Computed values

| Compound | Symmetry | System | Method | Remark | Result |
|---|---|---|---|---|---|
| HfZrO4 | Pc | (010) surface, 5.0 Å film | BLYP | doubtful: it includes the strain energy of another functional's geometry | γ_surf 1.46 J/m2 |
| Mg3ZnGe2Si2N8 | P1 | - | r2SCAN meta-GGA | - | hole effective mass mh* harmonically averaged over directions 1.534 m0; ΔE_mix vs. P21 Zn2GeSiN4 and P21 Mg2GeSiN4 -2.205 meV per atom |
| Ta2BP | - | film, in (11-20) orientation,, about 8 Å thick (on the ordered crystal's own axes), with Ga for the outermost B | r2SCAN+SOC | - | E_vac − EF 4.83 eV |
| Mg2HgSeTe2 | I-4m2 | neutral Hg-on-Mg antisite, under +2.4% of biaxial strain in the (001) plane (on the ordered crystal's own axes), 30-atom cell, from the pure elements | DFT (PBE) | doubtful: it includes the strain energy of another functional's geometry | ΔEf 1.78 eV |
| Ag3Zn | Pm-3m, cubic | neutral zinc antisite on the silver site (Zn_Ag), 32-atom cell | revPBE+D3(BJ) | - | D(E) averaged from about 0.4 eV below to about 0.4 eV above EF 0.274 states/eV per atom |
| TaNbO5 | Pm, monoclinic | nitrogen at the oxygen position (N_O) (next to 2 Ta), 1 in 20 | DFT-LDA | - | total magnetization of the cell 1 Bohr magnetons; largest single-site spin moment (m_max) 0.489 Bohr magnetons |
| Sr2ZrRuO6 | C2/m, monoclinic | - | DFT (PBE) | - | average nearest-neighbor distance around Sr (CN = 8) 2.617 Å |
| luzonite-type In0.25Ga0.75As | - | - | DFT (PBEsol) | - | calculated HOMO-LUMO gap 0.080 eV |